Formula & Space group & Case & Theory & Energy of disordered spins above the order [meV per spin] & Share of their size that disordered spins keep [%] & Change of pressure as the spins disorder [GPa] \\
\hline
L12 Fe$_3$Pd & Pm$\bar{3}$m & transition: Curie & r²SCAN & 202 & 100 & 1.0 \\
Fe$_2$VO$_5$ & C2/c & transition: Néel & r²SCAN+U & 51 & 100 & 0.5 \\
V$_6$Fe$_{12}$Ga$_5$Ge & Cmmm & transition: Néel & r²SCAN & 129 & 81 & -2.8 \\